We ran DFT (PBE) on a 2D slab of MoSeTe and found that its a-axis length is 3.433 Å, its b-axis lattice constant is 5.929 Å, its average nearest-neighbour interatomic distance is 2.603 Å and its geometric thickness (center to center of the outermost atoms) is 3.655 Å. We ran DFT (PBEsol) on Y2FeCo3B4 (space group C222, no. 21) (+2.4% uniaxial strain parallel to [001]) and found that its a-axis length is 5.001 Å, its b-axis lattice constant is 9.119 Å, its c is 5.137 Å, its theoretical density is 6.432 g/cm³, its average nearest-neighbour interatomic distance is 2.157 Å and its shortest B–X distance (X in the first shell) is 1.973 Å. We ran DFT (PBE) on ordered HfGa0.5Al0.5 (space group Cmmm, no. 65) (biaxial ε_∥ = +2%, (010) plane) and found that its a-axis length is 6.129 Å, its b-axis lattice constant is 8.056 Å, its c is 3.074 Å, its theoretical density is 9.927 g/cm³, its average nearest-neighbour interatomic distance is 2.961 Å and its shortest Ga–X distance (X in the first shell) is 2.961 Å. When Na3HF2 (space group C2/m) (+1.6% uniaxial strain along [100]) is calculated with DFT (PBE), the a-axis length is 10.77 Å, the b-axis lattice constant is 4.713 Å, the c is 6.688 Å, the theoretical density is 2.233 g/cm³, the average nearest-neighbour interatomic distance is 2.352 Å and the shortest F–X distance (X in the first shell) is 2.346 Å.